DFT results

Task: estimate the transition-state theory on r2SCAN+rVV10 (no better than guessing on published processes) result for the initial uptake of MoCl5 after the inhibitor trimethoxy(propyl)silane (100 Pa; a layer with a one-molecule gap in each cell wherever it stays) on model native CuO_x surface (Cu2O(100), 5.6 bridge-bonded OH per nm²) relative to an amorphous SiO2 surface (4.1 OH per nm²) (partial pressure of the precursor: 10 Pa) (remark: this method missed its lab check on sticking probabilities; first steps on ideal surfaces, not a film's selectivity; one patch of a glass that a learned potential made; the slab has a lower form; this approach missed its lab check on selectivity; uptake on SiO2 may be too low; uptake on oxidised Cu may be too high).
Answer: base-10 logarithm of the oxidized-Cu-to-SiO2 uptake rate ratio at 250 °C 1.0, base-10 logarithm of the oxidized-Cu-to-SiO2 uptake rate ratio at 400 °C 1.8 and base-10 logarithm of the oxidized-Cu-to-SiO2 uptake rate ratio at 550 °C 2.2